Computed values

Q: What does harmonic transition-state theory on r2SCAN+rVV10//rev-vdW-DF2 give for the reaction Zr(MeCp)2* + H* → Zr(MeCp)* + MeCpH* on Al-terminated D023-ZrAl3(110) (MeCpH: 1-methylcyclopentadiene) (remark: the same calculation in rev-vdW-DF2 missed its lab check on barriers; the saddle is only one stage's, and another may be higher; DFT didn't follow the whole path; an earlier saddle may be higher)?
A: The log10 of the forward rate constant in s⁻¹ at 200 °C, per site at unit coverages is 4.4, the log10 of the forward rate constant in s⁻¹ at 300 °C, per site at unit coverages is 5.9, the log10 of the forward rate constant in s⁻¹ at 400 °C, per site at unit coverages is 6.9 and the log10 of the reverse rate constant in s⁻¹ at 300 °C, per site at unit coverages is 7.3.

Q: What does harmonic transition-state theory on rev-vdW-DF2 give for the reaction AlH(CH3)2* → Al(CH3)2* + H* on Al-terminated RuAl(100) precovered with 2.5 acac per nm² (1.61 nm² cell, acac: acetylacetonate) (remark: this method missed its lab check on clean surfaces' barriers; the barrier may be too high, as the path starts above the reactants' lowest state; the layer rearranges into a higher form than its reference, and a lower one may exist)?
A: The log10 of the forward rate constant in s⁻¹ at 200 °C is -2.8, the log10 of the forward rate constant in s⁻¹ at 300 °C is 0.1, the log10 of the forward rate constant in s⁻¹ at 400 °C is 2.2, the log10 of the reverse rate constant in s⁻¹ at 300 °C, per site at unit coverages is 0.3 and the log10 of the unblocked reaction probability per gas-surface encounter at 300 °C (no blocking by the layer) is -6.2.

Task: estimate the harmonic transition-state theory on rev-vdW-DF2 result for the reaction Ir(C2H4)2(acac)* → Ir(CH3C(O)CC(CH3)O)(C2H4)2* + H* on Ir(111) precovered with 7.4 O per nm² (1.61 nm² cell, acac: acetylacetonate) (remark: this method missed its lab check on clean surfaces' barriers; may be too fast, as any rise to the separated fragments isn't counted).
Answer: log10 of the forward rate constant in s⁻¹ at 200 °C 0.6, log10 of the forward rate constant in s⁻¹ at 300 °C 3.0, log10 of the forward rate constant in s⁻¹ at 400 °C 4.7 and log10 of the unblocked reaction probability per gas-surface encounter at 300 °C (no blocking by the layer) -4.5

Task: estimate the harmonic transition-state theory on RPBE//rev-vdW-DF2 result for the reaction Hf(NH3)Cl3* → HfCl3* + NH3* on Hf/N-terminated HfN(100).
Answer: log10 of the forward rate constant in s⁻¹ at 200 °C 5.8, log10 of the forward rate constant in s⁻¹ at 300 °C 6.9, log10 of the forward rate constant in s⁻¹ at 400 °C 7.7 and log10 of the reverse rate constant in s⁻¹ at 300 °C, per site at unit coverages 8.9